DFT results

TiS2Br2 [C2/m, monoclinic] by PET-OMAD-S+D3(BJ) (machine-learned potential) => energy of formation -1.22 eV/atom
antifluorite dirubidium oxide, P = 1 GPa by HSE06 => calculated smallest direct gap 3.487 eV
CdMnTe2 [Cm], -1% biaxial strain in the (001) plane by SevenNet-0 (machine-learned potential) => volume 33.8 Å³/atom
cubic Laves phase UIr2 by PBEsol => density of states within about 0.2 eV of the Fermi level 1.613 states/eV per atom, spin polarisation near the Fermi level 39.84 %, largest spin moment on one atom 1.159 μB
CoPtNiGa [P4/nmm] by HISS => density of states within about 0.2 eV of the Fermi level 0.207 states/eV per atom, spin polarisation near the Fermi level -8.15 %, largest spin moment on one atom 1.804 μB
ZnTiBr6 [Fm-3m] by vdW-DF => volume 36.5 Å³/atom
HfRhPb [Pnma, orthorhombic], +1.5% [100] uniaxial strain, lateral dimensions fixed by HSE06 => density of states within about 0.4 eV of the Fermi level 0.458 states/eV per atom
La2GeCl2 [R-3m, rhombohedral] by r2SCAN+D3(BJ) => mean electron mass 0.42 m_e
lead diiodide, nanosheet, under an in-plane biaxial strain of -0.5% by r2SCAN => mean distance to the nearest neighbour 3.253 Å, height between the outermost atoms 3.753 Å, shortest distance from Pb to its first shell of neighbours 3.253 Å, longest distance from Pb to its first shell of neighbours 3.253 Å
C3H3BrN2O3 [P21/m] by HSE06+D3 => mean electron mass 4.26 m_e
SnBi4S7 [P-3m1, trigonal] by rev-vdW-DF2 => energy of formation -0.49 eV/atom
ZnIn4P4Se [R3m, rhombohedral] by PBEsol => mean electron mass 0.05 m_e
Cd5S3Te2 [Imm2, orthorhombic], biaxially strained by +1.5% in the (010) plane by PBEsol => mean in-plane stress, positive in tension 1.176 GPa
Ga2Te3 [Imm2] by vdW-DF-C09 => shear modulus (Hill average) 19.81 GPa, Young's modulus (Hill average) 50.74 GPa, Poisson's ratio (Hill average) 0.280, longitudinal speed of sound in a polycrystal 3.400 km/s, transverse speed of sound in a polycrystal 1.879 km/s, elastic Debye temperature 198.6 K; vs experiment: Ga2Te3 (zinc-blende, F-43m): Debye temperature 245 K (polycrystal, from elastic constants, sound velocities)
Pt3Ni5 [R3m, rhombohedral], spin polarization neglected by PBEsol => volume 12.4 Å³/atom
Hf2SnS4Se2 [P3m1], +1.5% biaxial strain in the (0001) plane, other dimensions held by r2SCAN+D3(BJ) => median energy of the optical transitions 5.105 eV, energy relative to the unstrained cell 5.206 meV/atom, mean in-plane stress, positive in tension 2.397 GPa